PBEsol on HSE06 geometries run on cubic Y2O3 (Ia-3), Hf on Y's site next to interstitial H, charge +1, spin 1/2, on the Y site with 6 O at a mean 2.28 Å, about C1 symmetry, nucleus: Hf with 6 O at 2.11 to 2.12 Å, part of the defect, 4.42 Å from the atom with the most spin (remark: this charge is never the stable one) finished: net spin on the atom (in its Voronoi cell) = 0.002 electrons
r2SCAN ΔSCF on r2SCAN+rVV10 geometries run on Cu(111) (clean surface), C atom (bonded to 3 H and N; one of 4 alike) of intact adsorbed SiH2(NMe2)2, adsorbed at a surface density of 1.14 × 10¹⁴ per cm² (remark: its lab check passed, but had no case like this; the hole is probably overscreened in this small cell) finished: core-level C 1s binding energy (from the Fermi level, calibrated to one measured line) = 285.96 eV
r2SCAN on r2SCAN+rVV10 geometries run on non-crystalline Hf2Si2O5N2, reaction Si-O + HBr → Si-Br + H-O of one molecule with one Si-O bond, scissile bond of 1.61 Å chosen to give a low-energy transition structure, attacked Si center bearing 3 O and 1 N, departing O 2-fold coordinated by Si with a bond angle of 176° (remark: the same calculation in r2SCAN+rVV10 missed its lab check on reaction energies; a learned potential made the glass; other bonds change too; the search is unsure in glasses with a metal; the attacked bond doesn't fully break) finished: reaction energy (from the free gas and the empty glass, negative if favourable) = 1.42 eV
r2SCAN molecular dynamics run on p(2×2)-reconstructed Si(100) slab (initially adsorbate-free, tilted dimers) with HBr added at an areal density of 1.7 nm⁻², recoil ejection of SiBr from the surface, T = 0 K, supercell area 1.18 nm², one trajectory following a 18.89 eV outward normal recoil of the whole SiBr species, with its Si atom 2.08 Å deeper than the topmost atom and 3 Si–Si bonds to the surface finished: greatest force pulling the SiBr back = 4.48 eV/Å, rise of the SiBr at the greatest force = 1.12 Å, angle of its flight from the normal (as the SiBr comes clear) = 8 degrees, kinetic energy of its lateral motion (as the SiBr comes clear) = 0.16 eV, kinetic energy of its rotation and vibration (as the SiBr comes clear) = 0.03 eV, kinetic energy of the slab (as the SiBr comes clear) = 0.71 eV
ωB97M-V/SMD//B3LYP-D4 run on Si–Ge oxidation by H2SO5(aq) in SiGe modeled as the SiH(OH)2-GeH3 cluster, microsolvated by 3 additional waters, 1 M etchant with its components preassociated, oxidation via a stepwise route (remark: this method missed its lab check) finished: electronic energy of the product complex relative to the separated reactants = -534.8 kJ/mol
HISS run on tetragonal rutile SnO2, Fe substituting for Sn, spin state with total moment 4 μB for defect charge 0 and 5 μB for defect charge -1 (remark: such barriers missed their lab check, and real ones can be far lower) finished: classical capture barrier from the configuration-coordinate curves (electron capture at charge 0) = 0.54 eV, Marcus capture barrier (electron capture at charge 0) = 0.98 eV, Marcus capture barrier (hole capture at charge -1) = 0.00 eV
r2SCAN+rVV10 run on bare anatase TiO2(101), reaction AlMe2* → AlMe* + Me* (further dissociation; following AlMe3 → AlMe2* + Me*; the grafted Al is bonded to two O of the surface), 1.16 nm² cell finished: C-Ti distance at the transition state (a bond that the reaction forms) = 2.13 Å, Al-C distance at the transition state (a bond that the reaction breaks) = 2.82 Å, lower bound on the transition state's imaginary frequency = 117 cm-1
rev-vdW-DF2 run on Hf adatom defect on a suspended 1T-SnS2 monolayer (remark: depends on the cell's size; the adatom has sunk in, nearly as a split interstitial; a carrier spreads over the cell; the same atoms are lower as another defect; such values missed their lab check) finished: transition level above valence band (+1/0) = 0.99 eV, transition level below conduction band (+1/0) = 0.49 eV, transition level relative to the vacuum level (+1/0) = -5.95 eV
ωB97M-V//ωB97X-D3(BJ) run on gaseous SiCl2(hmds), name: (bis(trimethylsilyl)amido)dichlorosilicon (remark: not checked against measurements) finished: adiabatic electron affinity = 2.47 eV
ωB97M-V//ωB97X-D3(BJ) run on the gas-phase oxidative addition Ir(Me-amd)(CO)2 + CH3OH → IrH(Me-amd)(CH3O)(CO)2, Me-amd: N,N'-dimethylacetamidinate finished: Eckart tunneling factor at the highest transition state (100 °C) = 4.3, Eckart tunneling factor at the highest transition state (200 °C) = 2.3, Eckart tunneling factor at the highest transition state (300 °C) = 1.7, Eckart tunneling factor at the highest transition state (400 °C) = 1.5
rev-vdW-DF2 run on MoI4 adsorbed on Si-terminated tetragonal MoSi2(112) precovered with 16.9 Si per nm², 1.24 nm² cell (remark: the surface itself rearranges; the layer rearranges into a lower form than its reference; the layer has a lower arrangement that the search missed) finished: net Bader charge on the adsorbate = -0.74 e, work function change on adsorption = 0.43 eV, highest harmonic wavenumber of the adsorbate = 208 cm-1
r2SCAN run on β-Si3N4, vacancy-H pair (V_N–H_i), N sublattice position coordinated by 3 Si atoms, mean separation 1.74 Å, total spin magnetization 0 μB (charge state 0), 1 μB (charge state -1), metastable state of the 0 defect (remark: one charge is never the lowest (negative U); such values missed their lab check) finished: relaxation energy (charge 0, from the geometry of charge -1) = 1.40 eV, Huang Rhys factor (charge 0, from the geometry of charge -1) = 27, effective phonon energy (charge 0, along the 0/-1 configuration coordinate) = 46 meV, relaxation energy (charge -1, from the geometry of charge 0) = 1.40 eV, Huang Rhys factor (charge -1, from the geometry of charge 0) = 30, effective phonon energy (charge -1, along the 0/-1 configuration coordinate) = 41 meV